- non-crystalline MgAl2O4, reaction Mg-O + H2O → Mg-OH + H-O of one molecule with one Mg-O bond, at one 2.27 Å bond picked for a low transition state, with the attacked Mg bonded to 5 O, and the leaving O to 2 Al and 2 Mg at angles of 86°, 89° and 127° to the bond, with the molecule beside it, before it reacts: r²SCAN+rVV10 (remark: a learned potential made the glass; other bonds change too) net Bader charge of the magnesium atom under attack 1.69 e, atoms-in-molecules (AIM) net charge of the leaving oxygen -1.60 e, Bader charge of the oxygen from the molecule -1.38 e, Bader charge of the transferred hydrogen 0.63 e